face-centered cubic rhodium, vacancy paired with a substitutional Ni atom, at the energy minimum of the migration path | GGA-PBEsol | solute local moment: 0.0 μ_B | difference in total spin moment between the defective and perfect supercells, M(defect) − M(perfect): 0.0 μ_B
AuMe3(PMe3) adsorbed on α-cristobalite SiO2(101) with 4.9 single silanols per nm², coverage 0.61 per nm², intact | r2SCAN+rVV10 (remark: this method missed its lab check) | adsorption energy, negative when adsorption is favourable: -0.99 eV
NH<sub>2</sub>/NH-terminated β-Si<sub>3</sub>N<sub>4</sub>(0001) with 6.0 NH<sub>2</sub> nm⁻² and 6.0 NH nm⁻², C atom (in C7H9Ru; bonded to H, 2 C and Ru; one of 4 alike) of the adsorbed product of the step N-H* + Ru(EtCp)2 → N-Ru(EtCp)* + EtCpH, 0.67 nm⁻² coverage | r2SCAN ΔSCF on r2SCAN+rVV10 geometries (remark: its lab check passed, but had no case like this; the product may have lower forms) | binding energy E<sub>b</sub> of the carbon 1s level with respect to the vacuum level of the surface without adsorbates (calibrated to one measured line): 288.61 eV
non-crystalline InGaZnO<sub>4</sub>, O atom (bonded to 2 In and 2 Ga at 1.87 to 2.38 Å), undefected host, quenched structure no. 8 | LAK on r2SCAN geometries (remark: such values missed their lab check; a learned potential made the glass; the sign means little, as η is near 1) | ¹⁷O C_Q: -1.66 MHz
the gas-phase dissociative ionization e⁻ + SnH3(NiPr2) → SnH2(NiPr2)⁺ + H + 2 e⁻ | ωB97M-V//ωB97X-D3(BJ) (remark: not checked against measurements) | thermochemical threshold E<sub>th</sub>(0 K): 9.38 eV
intermetallic Al<sub>3</sub>Y (space group P6<sub>3</sub>/mmc, no. 194), Y-rich by 0.2 at.% | PBEsol + dilute-defect thermodynamics (remark: the same calculation in r2SCAN missed its lab check on diffusion in compounds; a lower path may exist) | effective activation energy of Y vacancy diffusion along the c axis at 300 °C (formation + migration): 7.20 eV | effective E<sub>a</sub> of diffusion by the divacancy mechanism at 300 °C, c direction, sum of formation and migration energies: 6.30 eV | effective activation energy of Y interstitial diffusion along the c axis at 300 °C (formation + migration): 4.30 eV
gas-phase ion-pair formation e⁻ + GaH2(OiPr) → GaH(OiPr)⁺ + H⁻ + e⁻ | PBE0-D3(BJ)//ωB97X-D3(BJ) (remark: not checked against measurements) | thermochemical threshold E<sub>th</sub>(0 K): 9.44 eV
amorphous indium gallium zinc oxide with an atomic ratio of In:Ga:Zn = 2:1:2, O atom (bonded to 2 In, 1 Ga and 1 Zn at 1.88 to 2.32 Å), undefected host, quenched structure no. 3 | LAK on r2SCAN geometries (remark: such values missed their lab check; a learned potential made the glass) | ¹⁷O C_Q: 3.00 MHz
electron-induced cleavage of a free CH<sub>3</sub>CHF<sub>2</sub> molecule into neutral CHF<sub>2</sub>, the CH<sub>3</sub>⁺ fragment ion and 2 outgoing electrons, parent molecule: 1,1-difluoroethane | ωB97M-V//ωB97X-D3(BJ) | thermochemical threshold E<sub>th</sub>(0 K): 13.88 eV
Ru(0001) surface with a 1/4 ML p(2×2) oxygen adlayer in hcp hollow sites, I atom (bonded to 3 Ru of the surface) of reacted HI (split into I (on Ru) and H (on Ru)), 0.99 nm⁻² coverage | r2SCAN+rVV10 (remark: other products may be lower) | I–Ru bond length to the surface: 2.74 angstrom | height along the surface normal, measured from the adsorbate-free slab's topmost heavy atom: 1.2 angstrom
the gas-phase reaction Ti(NMe2)4 → TiH(NMe2)3 + MeN=CH2 | transition-state theory on ωB97M(2)//PBE0-D3(BJ) (remark: not checked against measurements) | log10 of the first-order rate coefficient at the high-pressure limit, in s⁻¹, at 200 °C: -9.2 | log10 of the first-order rate coefficient at the high-pressure limit, in s⁻¹, at 300 °C: -5.3 | log10 of the first-order rate coefficient at the high-pressure limit, in s⁻¹, at 400 °C: -2.5
Al-doped polar orthorhombic Hf<sub>0.5</sub>Zr<sub>0.5</sub>O<sub>2</sub> (Pca2₁) with Al on 6.25% of cation sites and charge-compensating vacancies on 1.56% of O sites, (111) film, +2% biaxial strain, Hf<sub>15</sub>Zr<sub>15</sub>Al<sub>2</sub>O<sub>63</sub> SQS cell, homogeneous polarization switching via the tetragonal phase | r2SCAN+rVV10 (remark: this method missed its lab check; the tetragonal structure is distorted; real films switch at far lower fields) | intrinsic switching field from the maximum slope of the energy path, forward: 8.5 MV/cm | intrinsic E<sub>c</sub> from the steepest slope of the path (backward): 6.2 MV/cm
isolated neutral Ti–I diatomic system, lowest electronic state identified | scalar-relativistic r2SCAN | HOMO energy at 0.25 Å: -3.39 eV | HOMO energy at 0.3 Å: -5.55 eV | HOMO energy at 0.35 Å: -5.19 eV | HOMO energy at 0.4 Å: -5.15 eV | HOMO energy at 0.45 Å: -5.44 eV | HOMO energy at 0.5 Å: -4.64 eV
hydrogen-terminated Si(001)-2×1 surface, reaction Ge2H6(g) + H* → GeH3* + GeH4(g) (exchange with a surface group; the molecule's Ge atom gives one of its own H atoms to the leaving group, and takes the surface's) at a surface Si atom, cell cross-section 2.36 nm² parallel to the surface | transition-state theory on ωB97M-V//r2SCAN+rVV10 with a CCSD(T) cluster correction (remark: not checked against measurements; a lower path may exist) | lg(k/s⁻¹), adsorbed state → TS, at 800 °C: 4.4 | lg(k/s⁻¹), adsorbed state → TS, at 1000 °C: 5.8
thermal ALD of Ni2Si on Ni-terminated δ-Ni2Si(100) (axes b < a < c) from Ni(iPr-dad)2, then SiH3N(CH3)2, doses: 10 Pa for 2 s then 100 Pa for 10 s, with 5 s purges, iPr-dad: 1,4-diisopropyl-1,4-diazabutadiene | a mean-field microkinetic model on RPBE//rev-vdW-DF2 (worse than guessing on published processes) (remark: this model missed its lab check; growth from the precursor alone may be false; the model has no sink for the precursor's carbon, so any that stays limits growth; saturation is unsure, as dense layers rebuild the surface; no growth of Ni2Si; that may be false, as this functional puts deposition too far uphill) | net Ni loading per cycle at T = 100 °C: 0.00 atoms/nm² | net Si loading per cycle at T = 100 °C: 0.00 atoms/nm² | net Ni loading per cycle at T = 200 °C: 0.00 atoms/nm² | net Si loading per cycle at T = 200 °C: 0.00 atoms/nm² | net Ni loading per cycle at T = 300 °C: 0.00 atoms/nm² | net Si loading per cycle at T = 300 °C: 0.00 atoms/nm²
interstitial H in non-crystalline Ga-Zn oxide of metal ratio Ga:Zn = 2:1, E<sub>F</sub> at CBM, ½H<sub>2</sub> as reference state, 168-atom structure no. 8 | r²SCAN (remark: a learned potential made the glass; the activation energy is too high, to judge by measurements) | E<sub>f</sub> + E<sub>m</sub> (lowest formation energy, long-range migration barrier), q = +1: 0.84 eV